We ran r²SCAN ΔSCF on an O atom (neighbours Ga at 1.82 Å (which has 4 O), Zn at 1.95 Å (4 O), Ga at 1.98 Å (5 O)) in amorphous In-Ga-Zn oxide (In:Ga:Zn = 3:2:1) (defect-free, quenched sample 6) (remark: not checked against measurements; a learned potential made the glass) and found that its core-electron binding energy shift ΔCEBE of O 1s from the O mean in the defect-free film is 0.18 eV.
We ran HSE06 ΔSCF on r²SCAN geometries on a defect pair of F replacing O and H at an interstitial site in rhombohedral perovskite lanthanum aluminium oxide (charge 0, atom: O with 2 Al at 1.87 to 1.94 Å and 4 La at 2.34 to 3.15 Å, 2.1 Å from the defect) (remark: such values missed their lab check) and found that its binding-energy shift of the O 1s photoemission peak from its position in the defect-free material is -0.44 eV.
We ran LAK ΔSCF on r²SCAN geometries on the O atom (of those within 4 Å) whose 1s level changes most at an O vacancy holding one H (charge +1) in low-density amorphous structure of InGaZnO4 at 4.75 grams per cubic centimetre (remark: not checked against measurements; a learned potential made the glass; without the cell's charged background, about 0.2 eV higher per unit of positive charge; some sites include a lasting rearrangement of the glass) and found that its avg. ΔBE(O 1s) (24 sites, vs. mean O BE of the defect-free film) is 0.27 eV, its shift in O 1s core-electron binding energy (ΔCEBE) from the O average of the film without defects, minimum of 24 sites is -0.32 eV and its highest of 24 site-resolved oxygen 1s binding-energy shifts, with the oxygen mean in the defect-free film taken as zero is 0.83 eV.
We ran r²SCAN ΔSCF on an O atom (neighbours Ga at 1.84 Å (which has 4 O), Zn at 1.88 Å (4 O), Zn at 1.90 Å (4 O)) in amorphous Ga-Zn oxide (Ga:Zn = 1:2) (defect-free, quenched sample 5) (remark: not checked against measurements; a learned potential made the glass) and found that its core-electron binding energy shift ΔCEBE of O 1s from the O mean in the defect-free film is 0.07 eV.
We ran r²SCAN ΔSCF on r²SCAN+rVV10 geometries on an O atom (bonded to C; O-C 1.17 Å; one of 6 alike) of intact adsorbed Co2(CO)8 on clean Cu(111) (coverage 1.14 per nm²) (remark: not checked against measurements; at best metastable, as a reacted form is lower) and found that its core-level O 1s binding-energy shift (relative to O bonded to C in gaseous Co2(CO)8, a weighted mean over 7 such atoms, after adding the adsorbate-free surface's work function) is -3.23 eV, its initial-state part of the O 1s shift (relative to O bonded to C in gaseous Co2(CO)8, a weighted mean over 7 such atoms, after adding the adsorbate-free surface's work function) is -0.40 eV and its final-state (screening) part of the O 1s shift (relative to O bonded to C in gaseous Co2(CO)8, a weighted mean over 7 such atoms, after adding the adsorbate-free surface's work function) is -2.83 eV.
When an O atom (neighbours Zn at 1.93 Å (which has 4 O), Ga at 1.95 Å (4 O), Zn at 2.07 Å (4 O), Zn at 2.16 Å (4 O)) in Ga-Zn-O in the amorphous phase (Ga:Zn at. ratio 1:1) (defect-free, quenched sample 8) is calculated with LAK ΔSCF on r²SCAN geometries (remark: not checked against measurements; a learned potential made the glass), the core-electron binding energy shift ΔCEBE of O 1s from the O mean in the defect-free film is 0.15 eV.
When an O atom (in C6H15O6Si; bonded to C and Si; accepting an H bond from O; one of 3 alike) of the adsorbed product of the step O-Si(OEt)3* + O3 → O-Si(OEt)2(OCHMe-OOOH)* (earlier: Si(OEt)4 binds at O-H and loses OEt as EtOH) on (101) face of alpha-cristobalite SiO2 carrying 4.9 hydroxyls per square nanometre as single silanols (coverage 0.61 per nm²) is calculated with HSE06 ΔSCF on r²SCAN+rVV10 geometries (remark: not checked against measurements; the product may have lower forms), the O 1s binding energy shift vs. O bound to C and Si in gaseous Si(OEt)4 is 0.85 eV.
When an O atom (of a hydroxyl; neighbours Zn at 2.04 Å (which has 4 O), Zn at 2.14 Å (5 O), In at 2.21 Å (6 O); H at 1.015 Å; 1.01 Å from the defect) at interstitial H (charge -1; as a hydroxyl; nearest metals Zn at 2.3 Å, Zn at 2.5 Å, Zn at 2.7 Å, In at 2.7 Å and In at 2.7 Å) in In-Zn-O in the amorphous phase (In:Zn at. ratio 1:3) is calculated with HSE06 ΔSCF on r²SCAN geometries (remark: a learned potential made the glass; it may ionize in a larger cell; metals trap two of the electrons, and in HSE06 such forms are almost never as stable as charge +1; without the cell's charged background, about 0.2 eV higher per unit of positive charge), the core-electron binding energy shift ΔCEBE of O 1s from the O mean in the defect-free film is 0.84 eV.
We ran HSE06 ΔSCF on r²SCAN geometries on an O atom (of a hydroxyl; neighbours Zn at 1.97 Å (which has 4 O), Zn at 2.04 Å (4 O), Zn at 2.12 Å (5 O); H at 0.987 Å; 0.99 Å from the defect) at interstitial H (charge +1; as a hydroxyl; nearest metals Zn at 2.4 Å, Zn at 2.4 Å, Zn at 2.5 Å, Zn at 2.5 Å and Zn at 2.7 Å) in Ga-Zn-O in the amorphous phase (Ga:Zn at. ratio 1:5) (remark: a learned potential made the glass; without the cell's charged background, about 0.2 eV higher per unit of positive charge) and found that its core-electron binding energy shift ΔCEBE of O 1s from the O mean in the defect-free film is 1.30 eV.
When an O atom (neighbours Zn at 1.90 Å (which has 4 O), Zn at 1.92 Å (4 O), Zn at 1.93 Å (4 O), In at 2.58 Å (6 O); 2.68 Å from the defect) at interstitial H (charge -1; as H on metal; nearest metals Zn at 1.7 Å, In at 2.0 Å, Zn at 2.8 Å, In at 3.3 Å and Zn at 3.4 Å) in non-crystalline In–Ga–Zn oxide with [In]:[Ga]:[Zn] = 1:1:4 is calculated with HSE06 ΔSCF on r²SCAN geometries (remark: not checked against measurements; a learned potential made the glass; usually not the lowest form at this charge; without the cell's charged background, about 0.2 eV higher per unit of positive charge), the core-electron binding energy shift ΔCEBE of O 1s from the O mean in the defect-free film is -0.40 eV.
When an O atom (neighbours Ga at 1.78 Å (which has 4 O), Ga at 1.83 Å (4 O), Zn at 2.05 Å (4 O); 2.4 Å from the defect) at interstitial H (charge -1; as H on metal; nearest metals Zn at 1.7 Å, Zn at 1.7 Å, Ga at 2.6 Å, Ga at 3.0 Å and Zn at 3.6 Å) in amorphous In-Ga-Zn oxide (In:Ga:Zn = 1:3:2) is calculated with r²SCAN ΔSCF (remark: not checked against measurements; a learned potential made the glass; usually not the lowest form at this charge; without the cell's charged background, about 0.2 eV higher per unit of positive charge), the core-electron binding energy shift ΔCEBE of O 1s from the O mean in the defect-free film is 0.31 eV.
We ran PBEsol ΔSCF on r²SCAN+rVV10 geometries on an O atom (in C2F3O2; bonded to C, and to Sn of the surface) of the adsorbed product of the step OH* + CF3COOH → O2CCF3* + H2O on hydroxylated rutile SnO2(110), with 4.7 terminal OH and 4.7 bridging OH per nm² (coverage 0.78 per nm²) (remark: not checked against measurements; the product may have lower forms) and found that its O 1s core-level shift (CLS) from the line of O bound to C in gas-phase CF3COOH is -2.02 eV.
We ran r²SCAN ΔSCF on r²SCAN+rVV10 geometries on an O atom (in C5HF6O2; bonded to C; accepting an H bond from O) of reacted hexafluoroacetylacetone (enol) (split into C5HF6O2 (on Hf) and H (on O)) on aminated monoclinic HfO2(001), with 3.8 bridging NH2 and 3.8 bridging OH per nm² (coverage 0.95 per nm²) (remark: not checked against measurements; the surface is metastable, as it has a lower form; other products may be lower) and found that its core-level O 1s binding-energy shift relative to O bonded to C in gaseous Hhfac is -2.59 eV, its initial-state part of the O 1s shift (relative to O bonded to C in gaseous Hhfac) is -1.27 eV and its final-state (screening) contribution to the O 1s core-level binding-energy shift relative to O bonded to C in gaseous Hhfac is -1.32 eV.
We ran LAK ΔSCF on r²SCAN geometries on an O atom (neighbours Ga at 1.90 Å (which has 5 O), Ga at 2.01 Å (5 O), In at 2.10 Å (6 O), In at 2.33 Å (6 O)) in amorphous In-Ga oxide (In:Ga = 2:1) (defect-free, quenched sample 8) (remark: not checked against measurements; a learned potential made the glass) and found that its core-electron binding energy shift ΔCEBE of O 1s from the O mean in the defect-free film is 0.38 eV.
When a surface O atom (bonded to 4 La; 1.3 Å below the adsorbate-free surface's top heavy atom; one of 2 alike) beside reacted Si2Cl6 (split into Cl4Si2 (on La and O) and 2 × Cl (on La)) on La2O3(0001) (hexagonal phase, clean surface) (coverage 0.83 per nm²) is calculated with HSE06 ΔSCF on r²SCAN+rVV10 geometries (remark: its lab check passed, but had no case like this; the substrate's O line converged slowly; other products may be lower; a little less sure, as it converged slowly), the O 1s CLS relative to the substrate component is -0.18 eV.
When an O atom (bonded to 1 Si at 1.59 Å and 1 Zn at 1.88 Å with an angle of 134°; 1.7 Å from the defect's centre; 0.7 Å into the amorphous InGaZnO4 from the interface) at interstitial H (charge +1; 2.5 Å into the amorphous InGaZnO4 from the interface) in a stack of amorphous SiO2/amorphous InGaZnO4 heterostructure is calculated with PBEsol ΔSCF on HSE06 geometries (remark: atoms' shifts narrowly missed their lab check; one small model of the interface), the O 1s chemical shift from the average binding energy in the bulk-like region of the amorphous InGaZnO4 in the absence of the defect is 0.48 eV, the initial-state (IS) core-level shift ΔEIS of O 1s, with the mean binding energy inside the defect-free amorphous InGaZnO4 taken as zero is -0.48 eV and the final-state relaxation component of the oxygen 1s photoemission shift from the average line inside the amorphous InGaZnO4 before the defect is introduced is 0.96 eV.
We ran HSE06 ΔSCF on r²SCAN geometries on an O atom (neighbours Ga at 1.90 Å (which has 4 O), Zn at 2.01 Å (4 O), In at 2.08 Å (5 O), Zn at 2.18 Å (5 O)) in amorphous In-Ga-Zn oxide (In:Ga:Zn = 5:1:6) (defect-free, quenched sample 5) (remark: not checked against measurements; a learned potential made the glass) and found that its core-electron binding energy shift ΔCEBE of O 1s from the O mean in the defect-free film is 0.64 eV.
When a hydroxyl's O at an O vacancy holding two H (charge +2) in In-Zn-O in the amorphous phase (In:Zn at. ratio 5:1) is calculated with LAK ΔSCF on r²SCAN geometries (remark: a learned potential made the glass; without the cell's charged background, about 0.2 eV higher per unit of positive charge; some sites include a lasting rearrangement of the glass), the avg. ΔBE(O 1s) (7 sites, vs. mean O BE of the defect-free film) is 1.71 eV, the shift in O 1s core-electron binding energy (ΔCEBE) from the O average of the film without defects, minimum of 7 sites is 1.35 eV and the highest of 7 site-resolved oxygen 1s binding-energy shifts, with the oxygen mean in the defect-free film taken as zero is 2.02 eV.
When an O atom (bonded to 3 Al at 1.78 to 1.85 Å; 3.2 Å from the defect's centre; 2.7 Å into the amorphous Al2O3 from the interface at the Si face (0001) of 4H-SiC) at an O vacancy (charge +2; 2.9 Å into the amorphous Al2O3 from the interface at the Si face (0001) of 4H-SiC) in a stack of Al2O3 on 4H-SiC(0001) is calculated with PBEsol ΔSCF on HSE06 geometries (remark: atoms' shifts narrowly missed their lab check; one small model of the interface; includes a wider rearrangement of the stack; atoms move off their sites), the O 1s chemical shift from the average binding energy in the bulk-like region of the amorphous Al2O3 in the absence of the defect is -0.22 eV, the initial-state (IS) core-level shift ΔEIS of O 1s, with the mean binding energy inside the defect-free amorphous Al2O3 taken as zero is -0.10 eV and the final-state relaxation component of the oxygen 1s photoemission shift from the average line inside the amorphous Al2O3 before the defect is introduced is -0.12 eV.
When an O atom (bonded to 2 Si at 1.62 to 1.65 Å with an angle of 118°; 4.5 Å from the defect's centre; 0.5 Å into the amorphous SiO2 from the interface) at an O vacancy (charge 0; 1.7 Å into the amorphous SiO2 from the interface) in a stack of 4H-SiC(11-20)/SiO2 interface structure is calculated with r²SCAN ΔSCF on HSE06 geometries (remark: atoms' shifts narrowly missed their lab check; one small model of the interface), the O 1s chemical shift from the average binding energy in the bulk-like region of the amorphous SiO2 in the absence of the defect is -0.74 eV.
When a defect pair of Ge replacing Zr and Si replacing Zr in monoclinic zirconium(IV) oxide (charge 0, atom: O with 1 Si at 1.67 Å and 2 Zr at 2.34 to 2.38 Å, 1.7 Å from the defect) is calculated with PBEsol ΔSCF on r²SCAN geometries (remark: such values missed their lab check), the O 1s core-level shift relative to the same site in the perfect crystal is 0.20 eV and the O 1s XPS chemical shift vs. the mean of all oxygen sites in the defect-free crystal is 0.43 eV.
We ran PBEsol ΔSCF on r²SCAN+rVV10 geometries on an O atom (bonded to 3 Al of the surface) of reacted H2O2 (split into H2O (on Al) and O (on Al)) on clean Al(111) (coverage 0.91 per nm²) (remark: not checked against measurements; other products may be lower) and found that its O 1s core-level shift relative to O bonded to H and O in gas-phase H2O2 (adsorbate-free surface's work function added) is -5.70 eV.
We ran PBEsol ΔSCF on HSE06 geometries on an O atom (bonded to 4 Hf at 2.13 to 2.25 Å; 3.0 Å from the defect's centre; 2.7 Å into the monoclinic HfO2 from the interface) at an O vacancy (charge 0; 3.5 Å into the monoclinic HfO2 from the interface) in a stack of m-HfO2(001)/a-SiO2 heterostructure (remark: atoms' shifts narrowly missed their lab check; one small model of the interface) and found that its defect-induced shift in the O 1s binding energy of the same atom is -0.06 eV, its contribution of initial-state effects to the oxygen 1s XPS shift compared with the same atom without the defect is -0.02 eV and its core-hole screening contribution to the O 1s shift with respect to the same atom in the absence of the defect is -0.04 eV.
When an O atom (of a hydroxyl; neighbours In at 2.22 Å (which has 6 O), In at 2.24 Å (7 O), In at 2.35 Å (6 O); H at 0.984 Å; 0.98 Å from the defect) at interstitial H (charge +1; as a hydroxyl; nearest metals Ga at 2.4 Å, In at 2.6 Å, In at 2.7 Å, In at 2.9 Å and Ga at 3.1 Å) in In-Ga-O in the amorphous phase (In:Ga at. ratio 1:2) is calculated with HSE06 ΔSCF on r²SCAN geometries (remark: a learned potential made the glass; without the cell's charged background, about 0.2 eV higher per unit of positive charge), the core-electron binding energy shift ΔCEBE of O 1s from the O mean in the defect-free film is 0.95 eV.